Computed values

1. tetragonal La2Rh3ZnP4 in P-4m2, neutral V_{Rh} center (5-fold site), cell size N_atoms = 30: r²SCAN DOS within ~0.4 eV of E_F 0.340 states/eV per atom
2. Sc2Co2Si in C2/c, (010) surface, 10.0 Å film: PBEsol γ_surf 1.93 J/m2
3. TaWMo2N4 in C2, neutral N interstitial, 24-atom cell, from the pure elements: PBEsol defect formation energy 2.82 eV
4. ZrAu2Al2, (100) slab, thickness ~8 Å, Ga replacing the outermost Al atoms: PBEsol (remark: doubtful: the cells may differ in a second way, such as a distortion that only some of them made, so their differences needn't come from the stated change) shortest interatomic distance between a substituted site and the remainder of the film 2.599 Å
5. tetragonal RbVN2 in I-42d: r²SCAN hole effective mass m_h* harmonically averaged over directions 0.442 m0
6. orthorhombic Zr2N2O in Immm, vanadium-on-Zr substitution, ε_biaxial = +3%, strain plane (100) in the ordered-cell basis, V doping level 10%: GW (G0W0 from r2SCAN) calculated E_gap (HOMO-LUMO) 1.464 eV
7. monoclinic KAuI4 in P21/c, neutral H_{i} center, 24 atoms per supercell, pure elements as reference: HSE06 (remark: doubtful: it includes the strain energy of another functional's geometry) defect formation energy 0.86 eV
8. In3GaP4 in Pmm2, neutral P interstitial, 32-atom cell, from the pure elements: r²SCAN defect formation energy 2.95 eV
9. triclinic Rb4AlIn2GaAs4O2 in P1: SOGGA (remark: doubtful: it includes the strain energy of another functional's geometry) heat of formation -0.81 eV/atom
10. CuAu-ordered CuInS2 in P-4m2, Pb_{In} center, 1 in every 8 substituted: r²SCAN cell parameter a 3.972 Å, lattice constant c 5.481 Å, mean dopant–neighbour distance over the 4 closest atoms 2.717 Å, atomic volume change ΔΩ/Ω_0 1.872 %
11. InSb-IV in Cmcm: rev-vdW-DF2 DOS within ~0.4 eV of E_F 0.360 states/eV per atom
12. monoclinic Cd4SSe3(010) surface in C2/m, slab thickness = 7.9 Å: r2SCAN+SOC calculated smallest valence-to-conduction band gap at the same k-point 0.506 eV
13. rhombohedral Ti7Sn4 in R-3m: HSE06 (remark: doubtful: it includes the strain energy of another functional's geometry) heat of formation -0.34 eV/atom
14. hexagonal SrNiO3(10-10) surface in P63mc, slab thickness = 18.5 Å: r2SCAN+rVV10 calculated smallest valence-to-conduction band gap at the same k-point 1.797 eV
15. tetragonal MgAl2O4 in I41/amd, Ge_{Mg} center, 1 in every 4 substituted: HSE06 calculated max. energy gap near E_F 3.374 eV, calculated E_gap (HOMO-LUMO) 3.374 eV
16. tetragonal Y5Ru4Ni(101) surface in P4/mmm, slab thickness = 13.2 Å: vdW-DF3-opt2 (remark: doubtful: it includes the strain energy of another functional's geometry) γ_surf 2.06 J/m2
17. Hf3TiIn in Cmcm: PET-OMAD-S (machine-learned potential) volume 20.5 Å3/atom
18. tetragonal Ni3CuAl2 in P4/mmm: MS-B86bl DOS within ~0.2 eV of E_F 0.505 states/eV per atom
19. half-Heusler ThRhSb(110) surface, slab thickness = 4.7 Å: MACE-MPA-0 (machine-learned potential) γ_surf 1.00 J/m2
20. MgIrCoAl in F-43m, (110) surface, 12.6 Å film: HSE06 calculated electronic band gap 0.00 eV
21. USn3 in P4/mmm, neutral U vacancy, 32-atom cell: PBEsol (remark: doubtful) net spin magnetic moment per cell 2.283 Bohr magnetons
22. Na3CoO2 in P42/mnm, (100) surface, 9.3 Å film: HSE06 γ_surf 0.50 J/m2
23. rhombohedral Ti2RhC(11-20) surface in R-3m, slab thickness = 5.9 Å: r²SCAN DOS within ~0.2 eV of E_F 0.542 states/eV per atom
24. V3Ru2Fe2 in R-3m, (0001) surface, 17.7 Å film: PBEsol DOS within ~0.2 eV of E_F 1.131 states/eV per atom, spin polarisation near the Fermi level -7.60 %, maximum local spin moment 1.850 Bohr magnetons